TASK predicts that an O vacancy with added H near the interface of amorphous HfO2 on amorphous In2O3 (1.3 Å into the amorphous In2O3 from interface 1) (remark: one site in one model; one charge is only metastable; the glass itself may hold the carrier; the passivant doesn't stay bonded at the defect; its depth differs with its charge; the same calculation in HSE06 missed its lab check) has an ε(+3/+1) − E_VBM, a-In2O3 of 2.15 eV.